DFT results

| compound | case | method | remark | κ<sub>ph</sub> (T = 300 K, n<sub>def</sub> = 1 × 10¹⁷ cm⁻³) [W/(m K)] | lattice component of the thermal conductivity at 300 K with 1 × 10¹⁸ defects per cm³ [W/(m K)] | κ<sub>ph</sub> (T = 300 K, n<sub>def</sub> = 1 × 10¹⁹ cm⁻³) [W/(m K)] | lattice contribution to the thermal conductivity at 300 K with 1 × 10²⁰ defects per cm³ [W/(m K)] |
|---|---|---|---|---|---|---|---|
| beta-SiC | Zr incorporated on the Si sublattice (Zr<sub>Si</sub>), neutral | PBEsol (partly with r2SCAN force constants) + T-matrix and Boltzmann transport | the same calculation in r2SCAN missed its lab check; may not be converged in the phonon mesh; from a small supercell, whose images affect the defect strongly | 478 | 448 | 351 | 192 |